## Ca3Mg6SbP2As3 (P31m)
DFT-LDA results
remark: doubtful: it includes the strain energy of another functional's geometry
energy of mixing ΔE_mix (reference states: CaMg2PAs and CaMg2SbAs, both in space group P3m1): 5.140 meV per atom